L12 Ni$_3$Sn [Pm$\bar{3}$m], lead on the tin site, 1/8 substitution
functional: GGA-PBEsol
electronic density of states near the Fermi level (within about 0.4 eV): 0.858 states/eV per atom

Ca2MgZn4Ge3 [P-4m2], In substituting for Mg, 1 in 4
functional: GGA-PBEsol
electronic density of states near the Fermi level (within about 0.4 eV): 0.211 states/eV per atom

RhZn$_2$Ga [P4/mmm]
functional: GGA-PBEsol
electronic density of states near the Fermi level (within about 0.4 eV): 0.396 states/eV per atom

Ni$_2$Cu$_5$Al [Pbam], neutral aluminum on the nickel site, cell size N$_{atoms}$ = 32
functional: HSE
electronic density of states near the Fermi level (within about 0.4 eV): 0.271 states/eV per atom

Sr$_2$VNbO$_6$ [C2/m], barium on the strontium site, 1/6 substitution
functional: r²SCAN
electronic density of states near the Fermi level (within about 0.4 eV): 0.195 states/eV per atom
spin polarization near E$_F$: 95.82 %
net spin magnetisation per cell: 6 μB
max. atomic spin moment m$_s$: 1.504 μB

Sc$_5$CO$_5$ [C2/m], neutral oxygen vacancy (site 3 of 3), cell size N$_{atoms}$ = 33
functional: DFT-LDA
electronic density of states near the Fermi level (within about 0.4 eV): 0.213 states/eV per atom

Ba2LuIrO6 [Fm-3m], neutral Lu-on-Ba antisite, 30-atom cell
functional: r²SCAN
electronic density of states near the Fermi level (within about 0.4 eV): 0.298 states/eV per atom
spin polarization near E$_F$: -83.70 %
net spin magnetisation per cell: 5 μB
max. atomic spin moment m$_s$: 0.860 μB

TiTaGe [I4/mmm], neutral titanium vacancy, cell size N$_{atoms}$ = 30
functional: GGA-PBEsol
electronic density of states near the Fermi level (within about 0.4 eV): 0.693 states/eV per atom

Ba2Ti5O9 [P4/mmm], neutral Ba vacancy, 32-atom cell
functional: HSE
electronic density of states near the Fermi level (within about 0.4 eV): 0.225 states/eV per atom

V$_2$Mo$_7$ [P$\bar{3}$m1]
functional: r2SCAN+rVV10+SOC
electronic density of states near the Fermi level (within about 0.4 eV): 0.533 states/eV per atom

Co$_2$ZrSi$_2$ [I4/mmm], gold on the cobalt site, 1/10 substitution
functional: r2SCAN+rVV10
electronic density of states near the Fermi level (within about 0.4 eV): 0.532 states/eV per atom

HfNi2Si2 [I4/mmm]
functional: N12-SX
electronic density of states near the Fermi level (within about 0.4 eV): 0.373 states/eV per atom

Hf$_5$Ge$_3$ [P6$_3$/mcm], molybdenum on the germanium site, 1/12 substitution
functional: GGA-PBEsol
electronic density of states near the Fermi level (within about 0.4 eV): 0.578 states/eV per atom

ZrSc$_3$Ir$_6$In$_4$ [Pm]
functional: GGA-PBEsol
electronic density of states near the Fermi level (within about 0.4 eV): 0.581 states/eV per atom
mixing enthalpy with respect to R3m Sc$_2$Ir$_3$In$_2$ and R3m Zr$_2$Ir$_3$In$_2$: 3.930 meV per atom

HfTiNiSi$_2$ [Pmc2$_1$]
functional: GGA-PBEsol
electronic density of states near the Fermi level (within about 0.4 eV): 0.503 states/eV per atom
Hill shear modulus: 102.7 GPa
isotropic Young's modulus in the Voigt–Reuss–Hill (VRH) scheme: 256.8 GPa
highest Γ-point phonon frequency of the simulation cell: 462.2 cm^-1
mixing enthalpy with respect to P4/mbm Ti$_2$NiSi$_2$ and P4/mbm Hf$_2$NiSi$_2$: 4.067 meV per atom
ν$_H$: 0.250

Mg$_2$PdGa$_3$ [P6$_3$/mmc]
functional: r2SCAN+D3(BJ)
remark: doubtful
electronic density of states near the Fermi level (within about 0.4 eV): 0.258 states/eV per atom

Hf$_2$Zr$_2$MoC$_5$ [R3m], neutral hafnium on the zirconium site (site 1 of 2), cell size N$_{atoms}$ = 30
functional: GGA-PBEsol
remark: doubtful: the cells may differ in a second way, such as a distortion that only some of them made, so their differences needn't come from the stated change
electronic density of states near the Fermi level (within about 0.4 eV): 0.231 states/eV per atom

V2WSi5Ge [C2]
functional: HSE
electronic density of states near the Fermi level (within about 0.4 eV): 0.266 states/eV per atom
mixing enthalpy with respect to C222 V$_2$WSi$_6$ and C222 V$_2$WGe$_6$: 18.52 meV per atom

Ba$_3$Pt$_7$B$_2$ [C2/m], gallium on the boron site, 1/6 substitution
functional: EV93
electronic density of states near the Fermi level (within about 0.4 eV): 0.296 states/eV per atom

Pt$_{13}$Ni$_3$ [Amm2]
functional: HSE
remark: doubtful: the run may have ended in a false, metastable or unconverged electronic or spin state
electronic density of states near the Fermi level (within about 0.4 eV): 0.597 states/eV per atom
spin polarization near E$_F$: -25.89 %
max. atomic spin moment m$_s$: 1.375 μB

ScCu$_9$Al$_2$ [C2/m], neutral copper on the aluminum site, cell size N$_{atoms}$ = 36
functional: HSE
electronic density of states near the Fermi level (within about 0.4 eV): 0.367 states/eV per atom

Ag$_5$ZnIn [P4/mmm], silicon on the indium site, 1/4 substitution
functional: GGA-PBEsol
electronic density of states near the Fermi level (within about 0.4 eV): 0.328 states/eV per atom

Ca$_3$ZnAl$_3$Sn$_2$ [P31m]
functional: AM05
electronic density of states near the Fermi level (within about 0.4 eV): 0.341 states/eV per atom

USn$_3$ [P4/mmm], neutral uranium vacancy, cell size N$_{atoms}$ = 32
functional: r²SCAN
electronic density of states near the Fermi level (within about 0.4 eV): 0.667 states/eV per atom
spin polarization near E$_F$: 2.79 %
max. atomic spin moment m$_s$: 2.522 μB

IrSb [P63/mmc]
functional: rMS-RPBEl
electronic density of states near the Fermi level (within about 0.4 eV): 0.481 states/eV per atom

thulium trihydride (TmH$_3$) [P6$_3$/mmc], europium on the thulium site, 1/6 substitution
functional: HSE
electronic density of states near the Fermi level (within about 0.4 eV): 0.055 states/eV per atom
spin polarization near E$_F$: 97.35 %
net spin magnetisation per cell: 16 μB
max. atomic spin moment m$_s$: 5.952 μB

AuCu$_6$In [P$\bar{6}$m2], neutral copper vacancy (site 2 of 2), cell size N$_{atoms}$ = 24
functional: rSCAN
electronic density of states near the Fermi level (within about 0.4 eV): 0.272 states/eV per atom

Hf$_2$Ni$_9$Sn [P4/mmm], neutral nickel vacancy (site 3 of 4), cell size N$_{atoms}$ = 48
functional: GGA-PBEsol
electronic density of states near the Fermi level (within about 0.4 eV): 0.359 states/eV per atom

CaLa$_2$SbN [P4/mmm], neutral lanthanum vacancy, cell size N$_{atoms}$ = 30
functional: GGA-PBEsol
electronic density of states near the Fermi level (within about 0.4 eV): 0.589 states/eV per atom

VCrIrSi [F-43m], In substituting for Si, 25% In
functional: r²SCAN
electronic density of states near the Fermi level (within about 0.4 eV): 0.523 states/eV per atom

BaSnRhGe$_2$ [Fmm2]
functional: HSE
electronic density of states near the Fermi level (within about 0.4 eV): 0.336 states/eV per atom

VWS₂Se₂ [P1, triclinic]
functional: vdW-DF-cx
electronic density of states near the Fermi level (within about 0.4 eV): 0.540 states/eV per atom